According to DFT (r2SCAN), Al2Mo3Ge4 (C222) has a density of 7.78 g/cc, a formation energy ΔE_cp relative to the most competing phases of 13 meV atom⁻¹, a cohesive energy per atom of 4.61 eV per atom and a density of states at the Fermi level of 0.54 per eV per atom.
According to DFT (r2SCAN), Co2LuSi2 (I4/mmm) has a density of 8.34 g/cc, a formation energy ΔE_cp relative to the most competing phases of -86 meV atom⁻¹, a cohesive energy per atom of 5.37 eV per atom and a density of states at the Fermi level of 0.39 per eV per atom.
At the DFT (r2SCAN) level, BeCo4Ti2Si (I41/amd) shows a density of 6.79 g/cc, a formation energy ΔE_cp relative to the most competing phases of -3 meV atom⁻¹, a cohesive energy per atom of 5.10 eV per atom and a density of states at the Fermi level of 0.25 per eV per atom.
At the r2SCAN+U level, BaNiO2 (P6/mmm) shows a density of 6.10 g/cc.